Computed values

| Compound | Space group | Case | Functional | Remark | Surface energy per unit area [J/m2] | measured |
|---|---|---|---|---|---|---|
| Ag2SnTe3 | Imm2, #44 | (100) face, thickness t = 9.1 Å | SevenNet-0 (machine-learned potential) | - | 0.16 | - |
| alpha-aluminium | - | (001) face, thickness t = 8.1 Å | PBE | - | 0.99 | Al (Fm-3m): mean surface energy 0.98 J/m² (solid-vapor surface) |
| Cu3SbSe4 | I-42m, #121 | (100) face, thickness t = 5.7 Å | MACE-MPA-0 (machine-learned potential) | - | 0.47 | - |
| MgZnSSe | P3m1, #156 | (11-20) face, thickness t = 10.1 Å | RPBE+D3 | doubtful: it includes the strain energy of another functional's geometry | 0.46 | - |
| hcp Ni | P63/mmc | (0001) surface, 18.4 Å film | SevenNet-0 (machine-learned potential) | - | 1.67 | Ni (Fm-3m): mean surface energy 2.28 J/m² |
| Ta2V3CN4 | I4/mmm | (110) surface, 8.4 Å film | PBE | doubtful: it includes the strain energy of another functional's geometry | 1.03 | - |
| InGaNAs | P3m1, #156 | (11-20) face, thickness t = 3.7 Å | PBE | - | -0.13 | - |
| CaPd2As2 | I4/mmm, #139 | (100) face, thickness t = 4.3 Å | r2SCAN | doubtful: it includes the strain energy of another functional's geometry | 0.79 | - |
| RhNiAs | P4/nmm, #129 | (100) face, thickness t = 12.4 Å | optB86b-vdW | doubtful: it includes the strain energy of another functional's geometry | 1.84 | - |
| GeSb2Se4 | R-3m, #166 | (11-20) face, thickness t = 5.8 Å | PBEsol | - | 0.26 | - |
| In2BAs3 | P3m1, #156 | (11-20) face, thickness t = 8.0 Å | PBEsol | - | 0.21 | - |
| Ti3CoPd2Ge3 | Amm2 | (010) surface, 11.5 Å film | PBE | - | 1.88 | - |